{"compound": "Ca8Ga2Si", "space_group": "C2/m", "system": "(1 1 0) face, 9.9 Å thick film", "method": "DFT (r2SCAN)", "work function [eV]": 2.83}
{"compound": "Cd2CuGaS2Te2", "space_group": "C2", "method": "hybrid DFT (HSE06)", "formation energy [eV per atom]": -0.57}